DFT results

formula & system & method & remark & 0 K thermochemical limit for the reaction [eV] \\
\hline
the gas-phase dissociative electron attachment e⁻ + TaCl2 → TaCl + Cl⁻ & - & B2GP-PLYP-D3(BJ)//ωB97X-D3(BJ) & not checked against measurements; includes a large, rough spin-orbit shift; a ground state's spin is unsure; spin-contaminated & 1.64 \\
gas-phase dissociative ionization e⁻ + Pt(MeCp)Me3 → Pt(MeCp)Me2 + CH3⁺ + 2 e⁻ & - & PBE0-D3(BJ)//ωB97X-D3(BJ) & not checked against measurements & 12.16 \\
gas-phase dissociative ionization e⁻ + PH2(OEt) → PH2 + OEt⁺ (rearranged) + 2 e⁻ & - & B2GP-PLYP-D3(BJ)//ωB97X-D3(BJ) & not checked against measurements & 9.63 \\
reaction MoF(NH$_{2}$)(g) + e⁻ → Mo(NH$_{2}$)⁺(g) + F⁻(g) + e⁻ & - & PBE0-D3(BJ)//ωB97X-D3(BJ) & not checked against measurements & 9.01 \\
gas-phase dissociative ionization e⁻ + InMe2(NiPr2) → InMe(NiPr2)⁺ + CH3 + 2 e⁻ & - & B2GP-PLYP-D3(BJ)//ωB97X-D3(BJ) & not checked against measurements & 8.13 \\
gas-phase dissociative electron attachment e⁻ + SiCl2(OiPr) → SiCl(OiPr) + Cl⁻ & - & ωB97M-V//ωB97X-D3(BJ) & not checked against measurements & -1.02 \\
gas-phase ion-pair formation e⁻ + Hf(NMe2) → Hf⁺ + NMe2⁻ + e⁻ & - & B2GP-PLYP-D3(BJ)//ωB97X-D3(BJ) & not checked against measurements; an atom's spin-orbit lowering may be too small & 10.07 \\
gas-phase DEA pathway of Ni(CO)(PH$_{3}$) with Ni(CO)⁻ as the ionic fragment and PH$_{3}$ as the neutral fragment & - & ωB97M-V//ωB97X-D3(BJ) & not checked against measurements & 1.04 \\
the gas-phase dissociative electron attachment e⁻ + HfCp(OH) → HfCp + OH⁻ & - & ωB97M-V//ωB97X-D3(BJ) & not checked against measurements; spin-contaminated & 4.05 \\
gas-phase dissociative electron attachment e⁻ + SnCl4(py) → SnCl3(py)⁻ (as loosely held pieces) + Cl & py: pyridine & r2SCAN-D4//ωB97X-D3(BJ) & not checked against measurements & -0.19 \\
the gas-phase dissociative electron attachment e⁻ + GaH2(OH2) → GaH(OH2) + H⁻ & - & r2SCAN-D4//ωB97X-D3(BJ) & not checked against measurements & 1.29 \\
dissociative electron capture by gaseous CH$_{2}$SiH$_{3}$ to give SiH$_{3}$CH⁻ and atomic hydrogen & parent molecule: silylmethyl radical & PBE0-D3(BJ)//ωB97X-D3(BJ) & not checked against measurements & 3.24 \\
dissociative electron capture by gaseous GeH$_{2}$(NH$_{2}$)$_{2}$ to give GeH(NH$_{2}$)$_{2}$⁻ and atomic hydrogen & - & ωB97M-V//ωB97X-D3(BJ) & not checked against measurements & 1.97 \\
gas-phase electron-impact dissociative ionization e + W(NH$_{2}$)$_{2}$ → W(NH$_{2}$)⁺ + NH$_{2}$ + 2e & - & B2GP-PLYP-D3(BJ)//ωB97X-D3(BJ) & not checked against measurements; a ground state's spin is unsure & 10.79 \\
the gas-phase dissociative ionization e⁻ + ZrHF3 → ZrHF2 + F⁺ + 2 e⁻ & - & CCSD(T)//ωB97X-D3(BJ) & not checked against measurements & 24.20 \\
the gas-phase dissociative electron attachment e⁻ + Si(tBu)Cl2 → Si(tBu)Cl⁻ + Cl & - & CCSD(T)//ωB97X-D3(BJ) & not checked against measurements & 2.37 \\
the gas-phase dissociative ionization e⁻ + TeH(SMe) → Te(SMe) + H⁺ + 2 e⁻ & - & PBE0-D3(BJ)//ωB97X-D3(BJ) & not checked against measurements & 16.08 \\
the gas-phase dissociative ionization e⁻ + (COF)2 → OCFCO⁺ + F + 2 e⁻ & parent molecule: oxalyl fluoride & ωB97M-V//ωB97X-D3(BJ) & - & 13.72 \\
the gas-phase dissociative electron attachment e⁻ + SiMe2(OH) → SiMe2⁻ + OH & - & ωB97M-V//ωB97X-D3(BJ) & not checked against measurements & 3.85 \\
gas-phase dissociative electron attachment e⁻ + GaMe2(CF3) → GaMe(CF3)⁻ + CH3 & - & r2SCAN-D4//ωB97X-D3(BJ) & not checked against measurements & 1.26 \\
gas-phase dissociative electron attachment e⁻ + SnCl3(OtBu) → SnCl3⁻ + OtBu & - & B2GP-PLYP-D3(BJ)//ωB97X-D3(BJ) & not checked against measurements & -0.86 \\
gas-phase dissociative ionization e⁻ + MgH(NMe2) → Mg(NMe2)⁺ + H + 2 e⁻ & - & ωB97M-V//ωB97X-D3(BJ) & not checked against measurements; a ground state's spin is unsure & 9.92 \\
gas-phase dissociative electron attachment e⁻ + Si(OH)3(OMe) → Si(OH)3⁻ + OCH3 & - & PBE0-D3(BJ)//ωB97X-D3(BJ) & not checked against measurements & 3.80 \\
gas-phase dissociative ionization e⁻ + Ta(OEt)3 → Ta(OEt)2 + OEt⁺ (rearranged) + 2 e⁻ & - & B2GP-PLYP-D3(BJ)//ωB97X-D3(BJ) & not checked against measurements; a ground state's spin is unsure & 11.20 \\